Computed values

1. AgCuMgSiTe4 [I-4]: HSE06 computed band gap 1.51 eV